GGA-PBEsol predicts that Mg4PAsI2 [P2/m] has an average bond length from Mg to its 3 closest atoms of 2.615 angstrom.